DFT results

Within HSE06, wz-Ga₀.₇₅Sc₀.₂₅N with a cation-site La concentration of 4.17% (unstressed, disorder represented by a single Ga₃₄Sc₁₂La₂N₄₈ quasirandom cell) (remark: the same calculation in r2SCAN+rVV10 missed its lab check) is found to have an ε_∞ perpendicular to c of 5.47 and a high-frequency relative permittivity ε_∞ along c of 5.55.

Within r²SCAN, an O atom (of a hydroxyl; neighbours Zn at 1.93 Å (which has 4 O), Zn at 1.98 Å (5 O); H at 0.973 Å; 0.97 Å from the defect) at interstitial H (charge -1; as a hydroxyl; nearest metals Zn at 2.4 Å, Zn at 2.6 Å, In at 2.8 Å, Zn at 3.2 Å and In at 3.3 Å) in amorphous InGaZnO4 of low density (5.53 g/cm³) (remark: not checked against measurements; a learned potential made the glass; metals trap two of the electrons, and in HSE06 such forms are almost never as stable as charge +1; without the cell's charged background, about 0.2 eV higher per unit of positive charge; with the core hole its sign may differ) is found to have an initial-state ΔBE(O 1s) vs. the O mean in the defect-free film of -0.03 eV and an initial-state oxygen 1s core-electron binding energy minus that of the same atom without the defect of 0.33 eV.